1. (Be, Sn)-codoped AlN in the rocksalt structure (25% and 25% of cation sites, respectively), σ = 0, single SQS configuration, Al₂₄Be₁₂Sn₁₂N₄₈: r2SCAN+rVV10 effective coordination number of N 4.2, average bond length of N 1.956 Å
2. Zn-Ti co-doped h-BN-like AlN (16.7% Zn, 16.7% Ti of cation sites), constrained to be planar, epitaxially strained to the (0001) plane of the wurtzite phase at 0% biaxial strain, single Al₃₂Zn₈Ti₈N₄₈ SQS: r2SCAN+rVV10 effective coordination number of N 3.5, average bond length of N 1.854 Å
3. Mg-Zr co-doped h-BN-like AlN (8.33% Mg, 8.33% Zr of cation sites), constrained to be planar, epitaxially strained to the (0001) plane of the wurtzite phase at 0% biaxial strain, single Al₄₀Mg₄Zr₄N₄₈ SQS: r2SCAN+rVV10 effective coordination number of N 3.5, average bond length of N 1.856 Å
4. Ca-Si co-doped h-BN-like AlN (16.7% Ca, 16.7% Si of cation sites), constrained to be planar, epitaxially strained to the (0001) plane of the wurtzite phase at +3% biaxial strain, single Al₃₂Ca₈Si₈N₄₈ SQS: r2SCAN+rVV10 effective coordination number of N 3.4, average bond length of N 1.879 Å
5. Li-Hf codoped zincblende AlN with 12.5% and 25% of the cations replaced, respectively, σ = 0, single SQS configuration, Al₃₀Hf₁₂Li₆N₄₈: r2SCAN+rVV10 effective coordination number of N 3.8, average bond length of N 1.946 Å